formula	symmetry	case	theory	remark	result
rhombohedral CoAuS2	#166	-	PBEsol+DMFT	-	largest lasting moment of a d shell in the paramagnet 0.000 μB; largest instantaneous moment of a d shell 1.259 μB
body-centered cubic Mo	-	(110) biaxial strain, ε = +1.6%	PBEsol+DMFT	-	largest lasting moment of a d shell in the paramagnet 0.070 μB; largest instantaneous moment of a d shell 1.751 μB; mass enhancement of the quasiparticles 1.104
rhombohedral RuLaBa2O6	#148	-	PBEsol+DMFT	not the ground state	largest lasting moment of a d shell in the paramagnet 2.396 μB; largest instantaneous moment of a d shell 2.707 μB
trigonal Cr2SiMoC4	#156	-	PBEsol+DMFT	-	largest lasting moment of a d shell in the paramagnet 1.541 μB; largest instantaneous moment of a d shell 2.335 μB
trigonal VZrBr6	#162	under 4.5 GPa	PBEsol+DMFT	-	largest lasting moment of a d shell in the paramagnet 2.883 μB; largest instantaneous moment of a d shell 3.034 μB
monoclinic SnAu4Pd	#12	(010) biaxial strain, ε = +0.75%	PBEsol+DMFT	-	largest lasting moment of a d shell in the paramagnet 0.019 μB; largest instantaneous moment of a d shell 0.628 μB; mass enhancement of the quasiparticles 1.007
CuAl2-type FeGe2	-	under 3 GPa	PBEsol+DMFT	-	largest lasting moment of a d shell in the paramagnet 0.849 μB; largest instantaneous moment of a d shell 1.854 μB; mass enhancement of the quasiparticles 2.428
OsPdBi	F-43m	-	PBEsol+DMFT	-	largest lasting moment of a d shell in the paramagnet 0.016 μB; largest instantaneous moment of a d shell 0.691 μB; mass enhancement of the quasiparticles 1.006
Ti3V3C5N	P4/mmm	-	PBEsol+DMFT	-	largest lasting moment of a d shell in the paramagnet 0.424 μB; largest instantaneous moment of a d shell 1.780 μB; mass enhancement of the quasiparticles 1.280
tetragonal Mn2BaSb2	#139	ε_[100] = +1%, uniaxial	PBEsol+DMFT	not the ground state	largest lasting moment of a d shell in the paramagnet 3.548 μB; largest instantaneous moment of a d shell 3.679 μB
ScMoSnN	P-6m2	-	PBEsol+DMFT	-	largest lasting moment of a d shell in the paramagnet 0.145 μB; largest instantaneous moment of a d shell 1.741 μB; mass enhancement of the quasiparticles 1.120
orthorhombic Ti2N	#58	with the lattice vectors of Zr2N	PBEsol+DMFT	-	largest lasting moment of a d shell in the paramagnet 0.140 μB; largest instantaneous moment of a d shell 1.582 μB; mass enhancement of the quasiparticles 1.263
tetragonal TiCaN2	#122	with the lattice vectors of CaSnN2	PBEsol+DMFT	-	largest lasting moment of a d shell in the paramagnet 0.026 μB; largest instantaneous moment of a d shell 1.373 μB
hexagonal CoRh2Mo3	#187	under 2 GPa	PBEsol+DMFT	-	largest lasting moment of a d shell in the paramagnet 0.390 μB; largest instantaneous moment of a d shell 1.779 μB; mass enhancement of the quasiparticles 1.344
cubic PbRhTiLi	#216	ε_[001] = +1%, uniaxial	PBEsol+DMFT	-	largest lasting moment of a d shell in the paramagnet 0.021 μB; largest instantaneous moment of a d shell 1.642 μB
ilmenite-type NbLiO3	-	-	PBEsol+DMFT	-	largest lasting moment of a d shell in the paramagnet 0.049 μB; largest instantaneous moment of a d shell 1.366 μB